Simulation summary

compound; space group; system; theory; V/N [Å3/atom]
Ni3PdSi2; P-3m1; at 1.5 GPa; GGA-PBEsol; 11